- reaction Rh(chd)* + O* → Rh* + cyclo[CH(O)CHCH2CH2CHCH]* on Rh(211), chd: 1,3-cyclohexadiene: rev-vdW-DF2 (remark: the barrier may be too low, as DFT didn't follow the whole path) Rh-C distance in the transition state (breaking bond) 3.32 Å, C-O distance in the transition state (forming bond) 2.09 Å, magnitude of the transition state's imaginary frequency (rigid slab) 339 cm-1, net Bader charge on the adsorbate in the transition state -0.46 e, zero-point correction to the forward barrier -0.02 eV